| crystal | case | functional | remark | elastic stiffness coefficient c11 (Voigt notation) [GPa] | elastic stiffness coefficient c22 (Voigt notation) [GPa] | elastic stiffness coefficient c33 (Voigt notation) [GPa] | elastic stiffness coefficient c23 (Voigt notation) [GPa] | elastic stiffness coefficient c13 (Voigt notation) [GPa] | elastic stiffness coefficient c12 (Voigt notation) [GPa] |
|---|---|---|---|---|---|---|---|---|---|
| polar orthorhombic (Pca21) HfO2 with Ca on 6.25% of the cation sites and Nb on 12.5% of the cation sites | stress-free, one quasi-random Hf26Nb4Ca2O64 cell, single domain, axis 1 the long one and 3 along the polarization as counted from fluorite | LDA | not checked against measurements; linear only in small strains | 389 | 398 | 394 | 139 | 131 | 157 |